Calculated properties

Crystal & Method & Remark & Result \\
\hline
Mo/Cu(100) (single adatom, 3% biaxial tensile strain) & r²SCAN+rVV10 & - & nearest-neighbour distance to Cu at the preferred adsorption site 2.59 angstrom; adatom height at the lowest-energy site, relative to the outermost atom of the clean surface 1.79 angstrom; Bader charge in the ground-state adsorption site 0.36 e; absolute Hirshfeld spin moment of the adatom at its most stable site 3.95 μB \\
single copper adatom on one pseudomorphic layer of Cu on Ir(111) & r²SCAN+rVV10 & the added element's arrangement is assumed & minimum adatom–Cu distance at the TS of the lowest-barrier hop 2.28 angstrom; Δz from the clean surface's topmost atom, at the saddle point of the hop with the lowest activation energy 1.68 angstrom; Bader charge at the saddle point of the lowest-barrier hop -0.01 e; magnitude of the adatom's Hirshfeld spin moment at the transition state of the lowest-barrier hop 0.00 μB \\